Calculations on pristine Cu<sub>2</sub>O(111) after adsorption of 0.8 HCl/nm² (surface unit cell of 1.24 nm²) with rev-vdW-DF2//r2SCAN+rVV10 (remark: a rebuilt layer, which a real surface needn't reach; its electronic state is in doubt) yield a shift of the vacuum level from the unmodified surface (against the potential deep in the slab) of 0.04 eV.

With PBE0-D3(BJ) on a saddle from the learned potential OrbMol-v2, we obtain for the gas-phase reaction Hf(N(CH3)2)3Cp + cyclo[OSiH2OSiH2] → Hf(OSiH2OSiH2(cyclo[CHCHCHCHCH]))(N(CH3)2)3 (second reactant: a molecular model of a siloxane ring of two Si; surface modeled: silica) (remark: not checked against measurements; DFT didn't confirm this saddle) a transition-state electronic energy relative to the separated reactants (singlet path) of 43.3 kJ/mol.